Computed values

| Compound | Symmetry | System | Method | Remark | Result |
|---|---|---|---|---|---|
| monoclinic AsAu2Ba2BiPt2Sn2 | Pm | - | SOGGA11 | doubtful | electronic density of states near the Fermi level (within about 0.2 eV) 0.305 states/eV per atom |
| trigonal BiI6KMg | P312 | +0.5% (0001) biaxial strain | r²SCAN+rVV10 | doubtful | hole conductivity effective mass (directional harmonic mean) 1.908 m0 |
| monoclinic Hg2MgTe6Zn3 | C2 | - | r2SCAN | - | volume 31.6 Å3/atom |
| tetragonal Ni4Si5Ti | P4/mmm | - | PET-OMat-S (machine-learned potential) | without LO-TO splitting | highest-frequency Γ mode without LO–TO splitting 335 cm-1 |